We ran r2SCAN+rVV10 on the etch step (*O)3SiF + HF(g) + H2O(g) → (*O)2SiF2 + *OH + H2O(g) (HF breaking the Si-O back bond, with H2O as the proton's relay) on α-cristobalite SiO2(101) with 4.9 single silanols per nm² (1.63 nm² cell) and found that its lower bound on the imaginary frequency of the first-order saddle point is 258 cm-1.